As1 B5 P2 Sb2(100) surface in C2, #5, thickness t = 15.3 Å by r2SCAN => ionization potential 4.90 eV
Ba1 S3(100) surface in Aea2, #41, thickness t = 13.7 Å by LDA => ionization potential 4.47 eV
Ge3 Si1 Sn2(100) surface in I-4m2, #119, H-capped slab of thickness 6.3 Å by HSE06 (remark: doubtful: this k-mesh is coarse for a metal) => ionization potential 4.80 eV
F6 Re1 Zn1(11-20) surface in R-3, #148, thickness t = 10.3 Å by PBEsol => ionization potential 5.67 eV
TlBr in Cmcm, sheet, 4 layers by r2SCAN+rVV10 => ionization potential 5.37 eV
δ-LiAlO2(110) surface, thickness t = 9.6 Å by SCAN+rVV10 => ionization potential 6.00 eV
Cl2 F1 Rb1(010) surface in Cm, #8, thickness t = 6.9 Å by PBEsol => ionization potential 6.08 eV
As1 Ca1 Li1(001) surface in Pnma, #62, thickness t = 11.8 Å by PBEsol => ionization potential 2.66 eV